| crystal | symmetry | functional | absorption of a small sphere in water (400 to 700 nm) [μm²/μm³] | absorption of a small sphere in water (700 to 1350 nm) [μm²/μm³] |
|---|---|---|---|---|
| Al11 Ca1 | #141 | r2SCAN meta-GGA | 4.8 | 1.2 |
| Ho1 Rh1 | #221 | r2SCAN meta-GGA | 24 | 5.8 |
| Al1 Mn2 Ru1 | #216 | r2SCAN meta-GGA | 12 | 4.6 |
| As2 Ba1 Pt2 | #12 | r2SCAN meta-GGA | 10 | 3.1 |
| ZrTiB4 | Immm | r2SCAN meta-GGA | 15 | 4.5 |
| TaMnFeGa | F-43m | r2SCAN meta-GGA | 11 | 5.2 |
| LaNi4In6 | I-42m | r2SCAN meta-GGA | 12 | 3.7 |
| Ag1 Cu6 | #71 | r2SCAN meta-GGA | 28 | 1.1 |
| Ni2 Si1 Y5 | #140 | r2SCAN meta-GGA | 19 | 5.7 |
| La2Rh4AlSi3 | P-4m2 | r2SCAN meta-GGA | 19 | 6.1 |
| In2 Ni1 Y1 | #63 | r2SCAN meta-GGA | 16 | 5.3 |
| Cu7 Si2 | #164 | r2SCAN meta-GGA | 20 | 4.1 |